Simulation summary

Ca2Pt2In in C2/c, r2SCAN-relaxed structure, b < c < a by PBEsol + Boltzmann transport with a constant mean free path (remark: not checked against measurements) → transverse orbital magnetoresistance Δρ/ρ (averaged over three axes, with field times mean free path at 100 T nm) 3.0 %, transverse orbital magnetoresistance Δρ/ρ (averaged over three axes, with field times mean free path at 1000 T nm) 57 %, longitudinal orbital magnetoresistance Δρ/ρ (averaged over three axes, with field times mean free path at 100 T nm) 1.4 %, longitudinal orbital magnetoresistance Δρ/ρ (averaged over three axes, with field times mean free path at 1000 T nm) 29 %
hexagonal barium zirconium selenide in P6_3/mmc, r²SCAN geometry by LAK + Boltzmann transport with a constant mean free path (remark: not checked against measurements; without dispersion, so weakly bound layers or chains may lie too far apart; its Fermi surface is small, so slight doping could change this greatly; it has a gap, or nearly one, in some functional, so may be no metal) → transverse orbital magnetoresistance Δρ/ρ (averaged over three axes, with field times mean free path at 100 T nm) 6.5 %, transverse orbital magnetoresistance Δρ/ρ (averaged over three axes, with field times mean free path at 1000 T nm) 390 %, longitudinal orbital magnetoresistance Δρ/ρ (averaged over three axes, with field times mean free path at 100 T nm) 0.23 %, longitudinal orbital magnetoresistance Δρ/ρ (averaged over three axes, with field times mean free path at 1000 T nm) 0.81 %
alpha-diniobium carbide in Pnma, r2SCAN-relaxed structure, b < c < a by r2SCAN + Boltzmann transport with a constant mean free path (remark: not checked against measurements) → transverse orbital magnetoresistance Δρ/ρ (averaged over three axes, with field times mean free path at 100 T nm) 3.3 %, transverse orbital magnetoresistance Δρ/ρ (averaged over three axes, with field times mean free path at 1000 T nm) 86 %, longitudinal orbital magnetoresistance Δρ/ρ (averaged over three axes, with field times mean free path at 100 T nm) 1.9 %, longitudinal orbital magnetoresistance Δρ/ρ (averaged over three axes, with field times mean free path at 1000 T nm) 30 %
YNiAl in P-62m, r²SCAN geometry by LAK + Boltzmann transport with a constant mean free path (remark: not checked against measurements) → transverse orbital magnetoresistance Δρ/ρ (averaged over three axes, with field times mean free path at 100 T nm) 2.4 %, transverse orbital magnetoresistance Δρ/ρ (averaged over three axes, with field times mean free path at 1000 T nm) 58 %, longitudinal orbital magnetoresistance Δρ/ρ (averaged over three axes, with field times mean free path at 100 T nm) 1.3 %, longitudinal orbital magnetoresistance Δρ/ρ (averaged over three axes, with field times mean free path at 1000 T nm) 27 %
zirconium dodecaboride in Fm-3m, r²SCAN geometry by r2SCAN + Boltzmann transport with a constant mean free path (remark: not checked against measurements) → transverse orbital magnetoresistance Δρ/ρ (averaged over three axes, with field times mean free path at 100 T nm) 0.27 %, transverse orbital magnetoresistance Δρ/ρ (averaged over three axes, with field times mean free path at 1000 T nm) 12 %, longitudinal orbital magnetoresistance Δρ/ρ (averaged over three axes, with field times mean free path at 100 T nm) 0.13 %, longitudinal orbital magnetoresistance Δρ/ρ (averaged over three axes, with field times mean free path at 1000 T nm) 5.4 %
YOsB2 in Pnma, relaxed using the r2SCAN functional, b the shortest axis and c the longest by r2SCAN with spin–orbit coupling + Boltzmann transport with a constant mean free path (remark: not checked against measurements) → transverse orbital magnetoresistance Δρ/ρ (averaged over three axes, with field times mean free path at 100 T nm) 2.5 %, transverse orbital magnetoresistance Δρ/ρ (averaged over three axes, with field times mean free path at 1000 T nm) 84 %, longitudinal orbital magnetoresistance Δρ/ρ (averaged over three axes, with field times mean free path at 100 T nm) 0.62 %, longitudinal orbital magnetoresistance Δρ/ρ (averaged over three axes, with field times mean free path at 1000 T nm) 9.5 %
Y2CH2 in P-3m1, r²SCAN geometry by HSE06 + Boltzmann transport with a constant mean free path (remark: not checked against measurements; its Fermi surface is small, so slight doping could change this greatly) → transverse orbital magnetoresistance Δρ/ρ (averaged over three axes, with field times mean free path at 100 T nm) 2.4 %, transverse orbital magnetoresistance Δρ/ρ (averaged over three axes, with field times mean free path at 1000 T nm) 170 %, longitudinal orbital magnetoresistance Δρ/ρ (averaged over three axes, with field times mean free path at 100 T nm) 0.47 %, longitudinal orbital magnetoresistance Δρ/ρ (averaged over three axes, with field times mean free path at 1000 T nm) 9.6 %
SrCd2Ga2 in I4/mmm, r²SCAN geometry by LAK + Boltzmann transport with a constant mean free path (remark: not checked against measurements) → transverse orbital magnetoresistance Δρ/ρ (averaged over three axes, with field times mean free path at 100 T nm) 0.83 %, transverse orbital magnetoresistance Δρ/ρ (averaged over three axes, with field times mean free path at 1000 T nm) 28 %, longitudinal orbital magnetoresistance Δρ/ρ (averaged over three axes, with field times mean free path at 100 T nm) 0.28 %, longitudinal orbital magnetoresistance Δρ/ρ (averaged over three axes, with field times mean free path at 1000 T nm) 9.0 %
NbBe12 in I4/mmm, r²SCAN geometry by r2SCAN + Boltzmann transport with a constant mean free path (remark: not checked against measurements) → transverse orbital magnetoresistance Δρ/ρ (averaged over three axes, with field times mean free path at 100 T nm) 2.5 %, transverse orbital magnetoresistance Δρ/ρ (averaged over three axes, with field times mean free path at 1000 T nm) 50 %, longitudinal orbital magnetoresistance Δρ/ρ (averaged over three axes, with field times mean free path at 100 T nm) 1.2 %, longitudinal orbital magnetoresistance Δρ/ρ (averaged over three axes, with field times mean free path at 1000 T nm) 24 %
SrPtSi in P2_13, r²SCAN geometry by PBEsol + Boltzmann transport with a constant mean free path (remark: not checked against measurements) → transverse orbital magnetoresistance Δρ/ρ (averaged over three axes, with field times mean free path at 100 T nm) 0.99 %, transverse orbital magnetoresistance Δρ/ρ (averaged over three axes, with field times mean free path at 1000 T nm) 44 %, longitudinal orbital magnetoresistance Δρ/ρ (averaged over three axes, with field times mean free path at 100 T nm) 0.48 %, longitudinal orbital magnetoresistance Δρ/ρ (averaged over three axes, with field times mean free path at 1000 T nm) 10 %
Sc3RhC4 in C2/m, r²SCAN geometry, c < a < b setting by HSE06 + Boltzmann transport with a constant mean free path (remark: not checked against measurements) → transverse orbital magnetoresistance Δρ/ρ (averaged over three axes, with field times mean free path at 100 T nm) 3.2 %, transverse orbital magnetoresistance Δρ/ρ (averaged over three axes, with field times mean free path at 1000 T nm) 67 %, longitudinal orbital magnetoresistance Δρ/ρ (averaged over three axes, with field times mean free path at 100 T nm) 1.1 %, longitudinal orbital magnetoresistance Δρ/ρ (averaged over three axes, with field times mean free path at 1000 T nm) 18 %
Cu2As in P4/nmm, r2SCAN structure by r2SCAN with spin–orbit coupling + Boltzmann transport with a constant mean free path (remark: not checked against measurements) → transverse orbital magnetoresistance Δρ/ρ (averaged over three axes, with field times mean free path at 100 T nm) 1.1 %, transverse orbital magnetoresistance Δρ/ρ (averaged over three axes, with field times mean free path at 1000 T nm) 33 %, longitudinal orbital magnetoresistance Δρ/ρ (averaged over three axes, with field times mean free path at 100 T nm) 0.45 %, longitudinal orbital magnetoresistance Δρ/ρ (averaged over three axes, with field times mean free path at 1000 T nm) 12 %